First-principles data

CsMnBr3 (Pm-3m) (on the lattice of CsMnCl3) was studied in PBEsol+U, where its net spin moment equals 0.00 μ_B/atom. Within optB88-vdW, Pd2PtC2 (C2) (biaxial ε∥ = -1.5%, (010) plane) is found to have a density of states within about 0.2 eV of the Fermi energy of 0.438 states/eV per atom. Within vdW-DF-C09, Zr2Rh4NiPd (Cmmm) (remark: doubtful: it includes the strain energy of another functional's geometry) is found to have a formation enthalpy of -0.68 eV per atom. Within rVV10, C16H4Br4N4 (P-1) is found to have a lowest zone-center optical phonon frequency (negative if imaginary) of 48.21 cm-1.